VWN2 (space group Pmm2, No. 25) (-2.4% [001] uniaxial strain) was studied in GGA-PBE, where its computed band gap equals 0.0 eV. YMg4In (space group F-43m, No. 216) was studied in PET-OMat-S (machine-learned potential), where its cell volume per atom equals 25 Å3/atom.